First-principles data

PBEsol gives SrPt2Zn3 (P6/mmm) a phonon contribution to the resistivity at T = 300 K along the best-conducting axis of 6.06 μΩ·cm, a resistivity anisotropy ρ_max/ρ_min of 2.97 and a ρ(300 K) for 8 nm × 8 nm wire of 12.3 μΩ·cm.